| Crystal | Space group | Functional | Result |
|---|---|---|---|
| Co2TiSi2 | I4/mmm | DFT (PBEsol) | lowest optical phonon at the zone centre (negative if imaginary) 175.6 cm⁻¹; resistivity from phonons at 300 K (in the basal plane) 22.91 μΩ cm; resistivity from phonons at 300 K (along c) 9.558 μΩ cm; electron-phonon coupling constant λ 0.245; electrons' mean free path at 300 K 7.398 nm |
| cubic BaFeO3 | - | DFT (PBEsol) | lowest optical phonon at the zone centre (negative if imaginary) 170.7 cm⁻¹ |
| Ga5Sc3N8 | P3m1 | DFT (PBEsol) | lowest optical phonon at the zone centre (negative if imaginary) 41.62 cm⁻¹; mean electronic relative permittivity 6.422; long-wavelength refractive index (mean over directions) 2.534; birefringence (extraordinary less ordinary index) -0.013 |
| orthorhombic Zr4AuCu | Cmmm | DFT (PBEsol) | lowest optical phonon at the zone centre (negative if imaginary) 55.13 cm⁻¹ |